Simulation summary

ferroelectric orthorhombic hafnium(IV) oxide, Sc-on-Hf substitution neighboring a Ta-on-Hf substitution, charge +1, spin 1/2, about C1 symmetry, nucleus: Ta with 7 O at 1.89 to 2.21 Å, part of the defect, 3.48 Å from the atom with the most spin by hybrid DFT (HSE06) (remark: the electron may be partly the host's own) => Voronoi spin population of the atom -0.001 electrons, N$_{d}$↑ − N$_{d}$↓ in the atom's PAW sphere -0.001 electrons
4H-carborundum (P6$_{3}$mc), Al-on-Si substitution neighboring C on the Si site, 4H polytype, charge 0, spin 1/2, on the quasi-cubic site of Si and the quasi-cubic site of Si, about C1 symmetry, nucleus: Si with 4 C at 1.87 to 1.94 Å, 1.94 Å from the atom with the most spin by PBEsol on HSE06 geometries => Voronoi spin population of the atom 0.009 electrons